| Formula | Symmetry | Case | Theory | Remark | E_surf [J/m^2] |
|---|---|---|---|---|---|
| Ti2PtAu (110) | P4/mmm, tetragonal | 4.0 Å thick film | WC | doubtful: it includes the strain energy of another functional's geometry | 2.17 |
| layered perovskite LiLaTiO4 (100) | - | 7.5 Å thick film | PET-OMAD-S (machine-learned potential) | - | 0.67 |